First-principles data

GFN1-xTB (tight binding) run on Mo₃S₇SeTa (space group P3m1) (remark: doubtful: it relaxed to a cell whose proportions differ from the given one's by over 8%) finished: calculated VBM–CBM gap = 0.00 eV
HISS run on B₂FeIrLu (space group I4̄m2) finished: N(E) within ~0.2 eV of E_F = 0.130 states/eV per atom
MS0 run on CaCo₂Sn₂ (space group I4/mmm) finished: formation energy from the elements = -0.20 eV/atom
DFT (PBEsol) run on Co₅Fe₅NiPt (space group Imm2), (001) biaxial strain, ε = -0.5% finished: first-shell Pt bond distance (max.) = 3.042 Å, out-of-plane strain normal to (001) = 0.824 %
DFT-LDA run on NNbOZn (space group P4/nmm) finished: volume = 10.4 Å3/atom
optB88-vdW run on F₃P (space group P6₃), under 3 GPa finished: calculated smallest valence-to-conduction band gap at the same k-point = 5.852 eV
DFT (PBEsol) run on O₂Pu₂S (space group P3̄m1), ε_[0001] = +0.8%, uniaxial finished: highest spin moment of any atom = 4.201 Bohr magnetons, total energy per atom referenced to zero strain = 0.480 meV per atom, applied uniaxial stress (σ > 0 for tension) = 1.159 GPa
DFT (r2SCAN) run on AlInP₂ (space group P4̄m2), under 2 GPa finished: directional harmonic mean hole mass ⟨1/m_h*⟩⁻¹ = 0.288 m0
hybrid DFT (HSE06) run on B₂Fe₅ (space group Cmmm) finished: net magnetic moment μ = 1.84 μB/atom
rev-vdW-DF2+SOC run on CrTi₃Zr₂ (space group R3̄m) finished: N(E) within ~0.2 eV of E_F = 1.581 states/eV per atom, highest spin moment of any atom = 1.436 Bohr magnetons, largest absolute orbital contribution to an atom's magnetic moment = 0.017 Bohr magnetons
DFT (r2SCAN) run on Al₂As₄NSb₅ (space group Pm) finished: N(E) within ~0.4 eV of E_F = 0.242 states/eV per atom
DFT (r2SCAN) run on RuIr3 (space group Pm-3m) finished: volume = 14.1 Å3/atom
hybrid DFT (HSE06) run on BaBr₆LaNa (space group P3), (0001) biaxial strain, ε = -1% finished: volume = 30.6 Å3/atom
DFT (r2SCAN) run on KNb₃O₉Rb₂ (space group P3m1), under 3 GPa finished: median photon energy of the optical transitions = 6.449 eV
DFT (PBEsol) run on FeSe₄W (space group P2/c) finished: formation energy from the elements = -0.28 eV/atom
DFT (PBEsol) run on Ba₃O₁₂SrTi₄ (space group Amm2) finished: CBM effective mass = 0.58 m0
DFT (PBEsol) run on Ca₆GeO₂Si (space group P4/mmm) finished: volume = 20.3 Å3/atom
hybrid DFT (HSE06) run on Hg₂PbTe₃ (space group Cmc2₁) finished: calculated smallest valence-to-conduction band gap at the same k-point = 1.717 eV
optB88-vdW run on B₃CsS₅ (space group P1), ε_[100] = +1.5%, uniaxial finished: calculated VBM–CBM gap = 2.44 eV
DFT (PBEsol) run on CuGeTm (space group P6₃mc) finished: formation energy from the elements = -0.61 eV/atom
MACE-MPA-0 (machine-learned potential) run on Pb₄Se₃Te (space group P4mm) (remark: doubtful: it includes the strain energy of another functional's geometry) finished: formation energy from the elements = -0.52 eV/atom
DFT-LDA run on HfNi6Ge6 (space group P6/mmm), -0.75% biaxial strain in the (0001) plane finished: N(E) within ~0.4 eV of E_F = 0.590 states/eV per atom
hybrid DFT (HSE06) run on GaMgRu (space group Amm2) finished: formation energy from the elements = -0.33 eV/atom
hybrid DFT (HSE06) run on O₃SiSr (space group Pm3̄m), (001) in-plane biaxial strain of -1.5%, no out-of-plane cell relaxation finished: CBM effective mass = 0.35 m0